Computed values

θ-Al$_2$O$_3$ [C2/m, no. 12] (under +2.25% shear between [100] and [010]) was studied in HSE06 (remark: doubtful: the differences between the cells may be largely numerical noise or rounding), where its effective mass of electrons equals 0.38 m0.
orthorhombic C6H18AlCl3N2 [Pnma] (+2% uniaxial strain along [100], other dimensions held) was studied in r2SCAN+D3(BJ), where its effective mass of electrons equals 1.13 m0.
Mg4ZnCdO6 [C2] (+2% uniaxial strain along [010]) was studied in HSE06, where its effective mass of electrons equals 0.30 m0.
LiGe$_2$P$_3$ [Imm2, no. 44] was studied in r²SCAN, where its effective mass of electrons equals 0.23 m0.
Al$_2$GaIn$_3$Sb$_5$P [Cm, no. 8] (cell parameters taken from In$_3$GaAl$_2$As$_5$P) was studied in LDA, where its effective mass of electrons equals 0.29 m0.
ordered Cs$_{0.5}$Rb$_{0.5}$O [C2, no. 5] (62% unlike-species pairs, C2 ordering) was studied in LDA, where its effective mass of electrons equals 0.88 m0.
tetragonal lithium aluminum selenide (LiAlSe2) [I-42d, #122] (-2.4% uniaxial strain along [100]) was studied in r²SCAN, where its effective mass of electrons equals 0.39 m0.
Within HSE06, NbTlNa$_2$O$_4$ [I$\bar{4}$2m, no. 121] (-1% (110) biaxial strain) is found to have an effective mass of electrons of 0.64 m0.